Computed values

With r²SCAN+rVV10, we obtain for initially clean α-Al2O3(1-102) after 1:2 replacement of oxygen by bromine (6.6 O nm⁻² replaced) (surface unit cell of 1.22 nm²) (remark: a rebuilt layer, which a real surface needn't reach; from a provisional projection) a ⟨ICOHP⟩ of intact Al–O back bonds before modification (lifted surface Al bearing 3 added Br) of -4.35 eV and an avg. intact Al-O back-bond ICOHP (after modification, lifted surface Al bonded to 3 added Br) of -5.06 eV.
Calculations on an O vacancy with added H near the interface of amorphous SiO2 on amorphous InGaZnO4 (5.6 Å into the amorphous SiO2 from interface 2) with hybrid DFT (HSE06) (remark: one site in one model; the passivant doesn't stay bonded at the defect; its depth differs with its charge; this method missed its lab check) yield an isotropic hyperfine coupling constant A_iso of the 29Si nucleus with the most spin density, charge state +2 of -1283.2 MHz.
With rev-vdW-DF2, we obtain for adsorbed cyclo-C(CH3)N(CH3)SiN(CH3) on the (111) surface of nickel a net Bader charge of the adsorbate of 0.01 e, an adsorption-induced work function change at a coverage of one adsorbate per 0.85 nm² of -1.41 eV and a highest harmonic vibrational frequency of the adsorbate of 3034 cm-1.
Calculations on the reaction Ru(C2H5)Cp(CO)2* → Ru(C2H5)(CO)2* + (Cp)* on Ru(0001) precovered with 5.0 C2H5 per nm² (1.59 nm² cell) with harmonic transition-state theory on rev-vdW-DF2 (remark: this method missed its lab check on clean surfaces' barriers; the layer rearranges into a higher form than its reference, and a lower one may exist; the search may have missed a lower arrangement of the layer; only an estimate, as no saddle converged; may be too fast, as any rise to the separated fragments isn't counted) yield a log10 of the forward rate constant in s⁻¹ at 200 °C of -3.0, a log10 of the forward rate constant in s⁻¹ at 300 °C of 0.4, a log10 of the forward rate constant in s⁻¹ at 400 °C of 2.8 and a log10 γ (reaction probability per gas-phase collision with the surface, no blocking by the layer, 300 °C) of -11.1.
Calculations on Ti replacing In neighboring an In vacancy defect in bixbyite In2O3 (on In bonded to 6 O at 2.18 Å on average and In bonded to 6 O at 2.19 Å on average, magnetization 1 μB per cell at charge +1 and 0 μB per cell at charge 0) with HISS (remark: one charge is never the lowest (negative U); the host also self-traps holes; such barriers missed their lab check, and real ones can be far lower) yield a ΔE_b for hole capture, q = 0 (classical, from potential energy curves along the configuration coordinate) of 0.11 eV and a Marcus barrier height for hole trapping at the defect with charge 0 of 0.09 eV.
With HSE06+D3(BJ), we obtain for V_O near the interface of amorphous HfO2 deposited on monolayer WSe2 (layer: amorphous HfO2, distance from interface 1: 5.2 Å, bonded atoms: 4 Hf) (remark: one site in one model) a total spin magnetization in charge state +1 of 1 Bohr magnetons, a shortest Hf-Hf distance across the vacancy in charge state +1 of 3.35 angstrom and a maximum Hirshfeld spin moment on a single atom (Hf), charge state +1 of 0.26 Bohr magnetons.
Calculations on Ag impurity in TiSi2 [#63] (chemical-potential range limited by precipitation of the pure elements or by vacancies forming spontaneously, without other compounds as competing phases) with DFT (r2SCAN) (remark: not checked against measurements) yield a Q_int (equilibrium, Ti-rich, from the most stable site) of 6.17 eV and a Q_int (equilibrium, Si-rich, from the most stable site) of 5.47 eV.
With LAK on r²SCAN geometries, we obtain for a Zn atom (bonded to 5 O; to 4 O without the defect; 3.85 Å from the defect) at an O vacancy (charge +2; the missing O was bonded to 1 In, 1 Ga and 2 Zn; nearest metals Zn at 1.5 Å, Ga at 2.3 Å, In at 2.4 Å, Ga at 3.2 Å and Zn at 3.3 Å) in amorphous InGaZnO4 of low density (5.53 g/cm³) (remark: such values missed their lab check; a learned potential made the glass; the sign means little, as η is near 1) an electric quadrupole interaction constant C_Q(⁶⁷Zn) of -14.4 MHz.